| Formula | Symmetry | Functional | Result |
|---|---|---|---|
| orthorhombic TaZr2TiN4 (tantalum zirconium titanium nitride) | Pmm2 | HSE06 | D(E) averaged from about 0.2 eV below to about 0.2 eV above E_F 0.323 states/eV per atom |
| orthorhombic intermetallic PtAu5 | Cmmm | HISS | D(E) averaged from about 0.2 eV below to about 0.2 eV above E_F 0.243 states/eV per atom |
| HfTiSe2Te2 | P3m1 | HSE06 | D(E) averaged from about 0.2 eV below to about 0.2 eV above E_F 0.157 states/eV per atom |
| tetragonal intermetallic Ni2PtPd | P4/mmm | HSE06 | D(E) averaged from about 0.2 eV below to about 0.2 eV above E_F 0.347 states/eV per atom; spin polarisation of the electronic states near the Fermi level -45.56 %; maximum local spin moment 1.290 Bohr magnetons |